r2SCAN meta-GGA predicts that YSc2Ir (Cmcm) has a minimum scandium–iridium bond distance d_min of 2.71 angstrom and a minimum yttrium–iridium bond distance d_min of 2.95 angstrom.
r2SCAN meta-GGA gives Ti2AuN MAX phase a minimum titanium–nitrogen bond distance d_min of 2.08 angstrom and a minimum titanium–gold bond distance d_min of 2.84 angstrom.